First-principles data

r2SCAN+rVV10//rev-vdW-DF2 run on the reaction cyclo[CCCH2CHCHCCH2CH]* + O* → cyclo[CCCH2CHCHCCHCH]* + OH* on Rh(111) (remark: the same calculation in rev-vdW-DF2 missed its lab check; the slab's lower magnetic state isn't used) finished: reaction barrier referenced to the separately adsorbed reactants = 1.24 eV
RPBE//rev-vdW-DF2 run on an adlayer of CH3 on Si-terminated CoSi2(111), 1.12 nm² cell (remark: not checked against measurements; at best metastable in rev-vdW-DF2; a forced packing, past saturation) finished: mean adsorption energy (per adsorbate, negative for favorable adsorption) at a surface density of 12.6 nm⁻² = -0.71 eV
a collision-limit estimate on CCSD(T)//PBE0-D3(BJ) run on gas-phase reaction ZnBr2 → ZnBr + Br (remark: not checked against measurements) finished: upper bound on log10(k∞/s⁻¹) at 200 °C = -25.1, upper bound on log10(k∞/s⁻¹) at 300 °C = -17.8, upper bound on log10(k∞/s⁻¹) at 400 °C = -12.6
r2SCAN-D4//ωB97X-D3(BJ) run on ZrI4 → ZrI3 + I (gas phase) (remark: not checked against measurements) finished: bond dissociation energy at 0 K = 3.41 eV
rev-vdW-DF2 run on ZnEt2 adsorbed on Ir(111), with a quarter layer of O in fcc hollows (2×2), coverage 0.98 per nm², reacted: split into ZnC2H5 (on Ir) and C2H5 (on Ir), 1 Zn-C bond opened (remark: not checked against measurements) finished: reactive adsorption energy from the gas (negative if exothermic) = -2.39 eV
PW6B95-D3(BJ)//ωB97X-D3(BJ) run on abstraction reaction InF3 + CH3 → InF2 + CH3F in the gas phase finished: ΔH of reaction at 298 K = -52.4 kJ mol⁻¹
r2SCAN-D4//PBE0-D3(BJ) run on gas-phase reaction Si(NiPr2)(OMe)3 → Si(NHiPr)(OMe)3 + propene (remark: not checked against measurements) finished: enthalpy of activation at 298 K (one step) = 279.3 kJ mol⁻¹
r2SCAN+rVV10 run on ZrCl4 adsorbed on the amorphous SiO2 surface carrying 4.1 OH per square nanometre, non-dissociative adsorption, θ = 0.69 nm⁻² (remark: distant slab atoms move, so it may depend on the cell's size; one small patch, and a learned potential made the glass; the surface is metastable, as it has a lower form) finished: minimum Zr-O distance between adsorbate Zr and surface O = 2.33 angstrom, minimum H-bond length, surface O-H···Cl (H···acceptor distance) = 2.39 angstrom, maximum change in Zr–Cl bond length upon adsorption = 0.115 angstrom
PBEsol + Boltzmann transport with a constant mean free path run on B2 YCd (No. 221), after r2SCAN structural relaxation (remark: the same calculation in r2SCAN missed its lab check) finished: normal Hall coefficient at 295 K (low field, negative for n-type conduction) = 1.63 ×10⁻¹⁰ m³/C
r²SCAN run on zinc-blende gallium(III) phosphide (No. 216), Si interstitial (Si(i)) (remark: the guest may have taken a host atom's site; this charge state isn't settled) finished: Bader charge of the Si atom in charge state +3 = 1.95 e
LAK run on AlB2-type zirconium diboride (No. 191), after r2SCAN structural relaxation finished: average carrier speed at the Fermi level = 9.77 ×10⁵ m/s
LAK on r2SCAN geometries run on heavily doped SiGe (F-43m) with 3.12% substitution of Si by Ga ([Ga] = 7.3×10²⁰ cm⁻³), ordered alloy, neutral dopants in a periodic supercell, undoped r2SCAN lattice parameters, without SOC (remark: not checked against measurements) finished: ΔEV on doping (host-core aligned) = 0.125 eV, unfolded spectral weight of the valence band maximum = 95 %, projection of the VBM state onto Ga = 3.8 %, shift of the conduction band minimum on doping, referenced to the host atomic cores = 0.059 eV, fraction of spectral weight preserved at the conduction band edge = 99 %, Ga character of the CBM = 0.9 %